DFT results

Hf5Si3 in P63/mcm
functional: DFT-r2SCAN
u_rms of Hf along c at 298 K: 0.064 angstrom
Hf RMS displacement ⊥ c at 298 K: 0.060 angstrom
u_rms of Si along c at 298 K: 0.080 angstrom
Si RMS displacement ⊥ c at 298 K: 0.062 angstrom

CsTlY2S4 in No. 187, absolute temperature 300 K
functional: r²SCAN+rVV10
50% thermal conductivity accumulation frequency at 100 nm grain size: 97 cm^-1
90% thermal conductivity accumulation frequency at 100 nm grain size: 158 cm^-1

6H-SiC in P63mc
functional: DFT-r2SCAN
largest squared electromechanical coupling factor for thickness-shear vibration: 0.0 %
highest e31,f under substrate clamping: 0.01 C m⁻²
maximum piezoelectric energy-harvesting figure of merit (FOM): 0 GPa

CuMnO2 in No. 12, absolute temperature 300 K
functional: r²SCAN+U
κ-weighted median phonon group velocity for transport along the most conductive direction: 3.6 km/s
median phonon scattering time for heat-carrying modes in the direction of best heat conduction: 30 ps

BiScO3 in R3m
functional: DFT-r2SCAN
refractive index for light polarized perpendicular to the c axis: 2.212
refractive index for light polarized along the c axis: 2.138

Sr2CaBiN in P4/mmm
functional: r²SCAN+rVV10
Sr RMS displacement per axis at 0 K: 0.044 angstrom
Ca RMS displacement per axis at 0 K: 0.056 angstrom
Bi RMS displacement per axis at 0 K: 0.036 angstrom
N RMS displacement per axis at 0 K: 0.062 angstrom

Sr3ZnPtO6 in R-3c
functional: DFT-r2SCAN
constant-volume specific heat capacity at 298 K: 0.368 J/g·K

Bi14O16(SeO4)5 in No. 5
functional: DFT-r2SCAN
refractive index n for polarisation along θ = 3° from z, φ = 180° from x: 2.157
nb: 2.218
refractive index n for polarisation along θ = 87° from z, φ = 0° from x: 2.246